{"formula": "an O vacancy with added H near the interface of amorphous Al2O3 on amorphous InGaZnO4", "case": "2.5 Å into the amorphous InGaZnO4 from interface 2", "xc": "DFT-HSE06", "remark": "one site in one model; the defect moves or rebonds away from this site; a lower state of another sort isn't counted; a lower structure may be missing; the passivant doesn't stay bonded at the defect; includes a wider rearrangement of the stack; not checked against measurements", "reaction energy of passivation with H2 as the atomic reservoir, EF at midgap of amorphous InGaZnO4 (negative if exothermic) [eV]": -1.41}
{"formula": "gaseous Ru(N2)", "case": "name: (dinitrogen)ruthenium", "xc": "binary-encounter-Bethe (BEB) theory on G0W0 levels//ωB97X-D3(BJ)", "remark": "not checked against measurements", "total electron-impact ionization cross section Q_ion(50 eV) [Å²]": 11.6, "total electron-impact ionization cross section Q_ion(70 eV) [Å²]": 12.0, "total electron-impact ionization cross section Q_ion(100 eV) [Å²]": 11.7, "total electron-impact ionization cross section Q_ion(200 eV) [Å²]": 9.38, "total electron-impact ionization cross section Q_ion(500 eV) [Å²]": 5.60, "total electron-impact ionization cross section Q_ion(1000 eV) [Å²]": 3.42}
{"formula": "interstitial H in amorphous In-Sn oxide (In:Sn = 9:1)", "case": "mean over sites", "xc": "HSE06 + transition-state theory with r2SCAN prefactors", "remark": "a learned potential made the glass; not checked against measurements; in r2SCAN it would probably ionise first at some sites; a larger cell would probably lower r2SCAN's barrier at some sites", "log₁₀ Γ (Γ in s⁻¹), minimum-barrier H hop between metal sites, charge -1, T = 100 °C": 2.9, "log₁₀ Γ (Γ in s⁻¹), minimum-barrier H hop between metal sites, charge -1, T = 250 °C": 5.8, "log₁₀ Γ (Γ in s⁻¹), minimum-barrier H hop between metal sites, charge -1, T = 400 °C": 7.4}
{"formula": "cleavage of the Si–Ge bond by aqueous F⁻ in the SiH2F-GeH3 cluster model of SiGe", "case": "3 additional explicit water molecules, 1 M etchant, associative mechanism", "xc": "ωB97M-V/SMD//B3LYP-D4", "remark": "this method missed its lab check", "free energy of the second transition state (Si–Ge bond breaking) relative to the isolated reactants at 25 °C [kJ/mol]": 32.3, "ΔG of the second intermediate vs. separated reactants (bond broken, new group bound to the center, 25 °C) [kJ/mol]": 27.5}
{"formula": "hydrogen-passivated Si(100)-2×1 surface with one hydrogen atom on each dimer atom", "case": "etch step (*Si)2(*SiH)SiI + I2(g) → (*Si)(*SiH)SiI2 + *SiI (I2 breaking the Si-Si back bond), 1.18 nm² slab model", "xc": "transition-state theory on rev-vdW-DF2//r2SCAN+rVV10", "remark": "r2SCAN+rVV10 missed its lab check on barriers; a lower path may exist", "log10 reaction rate (s⁻¹ per free site, from gas, 1 Torr, 25 °C)": -16.0, "log10 reaction rate (s⁻¹ per free site, from gas, 1 Torr, 250 °C)": -8.4, "log10 reaction rate (s⁻¹ per free site, from gas, 1 Torr, 600 °C)": -4.3, "log base 10 of the per-second reaction rate constant of the adsorbed species at 25 °C": -12.6, "log base 10 of the per-second reaction rate constant of the adsorbed species at 250 °C": -1.9, "log base 10 of the per-second reaction rate constant of the adsorbed species at 600 °C": 3.7}
{"formula": "1T-HfS2", "case": "Co(i) defect", "xc": "r2SCAN+rVV10 with HSE06 band edges", "remark": "a lower state may be missing", "zero-phonon line energy E_ZPL for capture of an electron by the defect with charge +2 [eV]": 1.28, "relaxation energy for electron capture in charge state +2 [eV]": 0.32, "⟨ħω⟩ (e⁻ capture, initial q = +2) [meV]": 22, "Huang–Rhys factor S (lower bound, electron capture, q = +2)": 14.7, "classical electron capture barrier for charge state +2 [eV]": 0.72, "FWHM at 300 K of the luminescence from electron capture by a centre of charge +2 [eV]": 0.31}
{"formula": "amorphous InGaZnO4 surface carrying 6.9 × 10¹⁴ OH/cm²", "case": "band of the antisymmetric deformation of CH3 bonded to C (6 modes per cell) at the reacting site before the step O-H* + O-SiH2(NHtBu)* → (O)2SiH2* + tBuNH2 (earlier: SiH2(NHtBu)2 binds at O-H and loses NHtBu as tBuNH2), A_cell = 1.2 nm²", "xc": "rev-vdW-DF2", "remark": "such values missed their lab check in r2SCAN+rVV10; one small patch, and a learned potential made the glass", "harmonic vibrational frequency (intensity-weighted average) [cm⁻¹]": 1448}
{"formula": "amorphous InZnO_x (In/Zn = 1/3)", "case": "11 O atoms (those within 4 Å of the defect) at interstitial H (charge -1; as H on metal; nearest metals Zn at 1.6 Å, Zn at 1.7 Å, Zn at 2.0 Å, Zn at 2.6 Å and Zn at 3.4 Å)", "xc": "DFT-r2SCAN", "remark": "not checked against measurements; a learned potential made the glass; usually not the lowest form at this charge; without the cell's charged background, about 0.2 eV higher per unit of positive charge", "mean O 1s ΔBE (initial state, same atoms, defective minus defect-free) [eV]": -0.10}
{"formula": "Ir(111)-(2×2)-O (fcc hollow, 1/4 ML)", "case": "gain peak (mostly the antisymmetric deformation of CH3 bonded to Pt) in the infrared difference spectrum (after less before, reacting groups only, field normal to the surface, 20 cm-1 line width) of the step Pt(MeCp)Me3 → C9H15Pt* + H* (Pt(MeCp)Me3 dissociates at a C-H bond of the ring's methyl), A_cell = 1.0 nm²", "xc": "r2SCAN+rVV10", "remark": "such values missed their lab check in r2SCAN+rVV10; the product may have lower forms", "harm. freq. [cm⁻¹]": 1456}
{"formula": "4H-SiC", "case": "S(C)–V(Si) center, 4H polytype, charge +1, spin 3/2, on the hexagonal site of Si and the quasi-cubic site of C, about Cs symmetry, nucleus: C with 4 Si at 1.88 to 1.89 Å, 2.91 Å from the atom with the most spin, mean of 2 alike", "xc": "PBEsol on HSE06 geometries", "remark": "a state with opposed spins is lower; the ground state is unsure", "A_iso(¹³C) [MHz]": 5.51, "b(¹³C) (where A∥ = a + 2b) [MHz]": 2.01, "net spin within the atom's Voronoi cell [electrons]": 0.056}
{"formula": "wurtzite AlN", "sg": "P63mc", "case": "Zn on Al's site next to a vacancy of N, charge +1, spin 1/2, about Cs symmetry, nucleus: Zn with 3 N at 1.95 to 1.97 Å, part of the defect, 3.38 Å from the atom with the most spin", "xc": "DFT-HSE06", "remark": "the isotropic part lacks core polarization", "zinc-67 hyperfine interaction along the principal axis of weakest coupling [MHz]": -4.10, "principal component of A(⁶⁷Zn) with the second-largest absolute value [MHz]": -4.87, "largest-magnitude principal value of the ⁶⁷Zn hyperfine tensor [MHz]": 10.1}
{"formula": "TiSi(210) slab with one Ag atom substituted at the Ti site 0.4 Å below its Si/Ti-terminated surface", "case": "b shortest, a longest axis (b < c < a)", "xc": "RPBE on rescaled rev-vdW-DF2 geometries", "remark": "the same calculation in rev-vdW-DF2 missed its lab check on pure metals", "substitutional energy of Ag at the Ti site (μ_Ag and μ_Ti from the pure solids) [eV]": 1.42, "ΔE_seg (this site minus the equivalent site at 5.1 Å depth) [eV]": -1.79}